Computed values

## thermal ALD of CoSi on Co/Si-terminated CoSi(100) from Co(Me-amd)2, then Si2Cl6, then H2, doses: 10 Pa for 2 s then 100 Pa for 10 s then 100 Pa for 10 s, with 5 s purges, Me-amd: N,N'-dimethylacetamidinate
a mean-field microkinetic model on rev-vdW-DF2 (worse than guessing on published processes) results
remark: this model missed its lab check; growth from the precursor alone may be false; the precursor already loosens a ligand as it lands; the model has no sink for the precursor's carbon, so any that stays limits growth; by-products leave only because the model's crowding weakens their binding; unlimited, CVD-like growth from an endless supply of gas, off the film's composition, with solid C favoured
net Co growth per cycle (400 °C): 72000 atoms/nm²
net Si growth per cycle (400 °C): 2.4 atoms/nm²

## thermal ALD of CoSi2 on Si-terminated CoSi2(111) from Co(CH2CHCH2)(CO)3, then SiHCl3, then H2, doses: 10 Pa for 2 s then 100 Pa for 10 s then 100 Pa for 10 s, with 5 s purges
a mean-field microkinetic model on rev-vdW-DF2 (worse than guessing on published processes) results
remark: this model missed its lab check; growth from the precursor alone may be false; the model has no sink for the precursor's carbon, so any that stays limits growth; saturation is unsure, as dense layers rebuild the surface; unlimited, CVD-like growth from an endless supply of gas, off the film's composition, with solid C favoured
net Co growth per cycle (300 °C): 3.1 atoms/nm²
net Si growth per cycle (300 °C): 3.0 atoms/nm²
net Co growth per cycle (400 °C): 9.2 atoms/nm²
net Si growth per cycle (400 °C): 3.0 atoms/nm²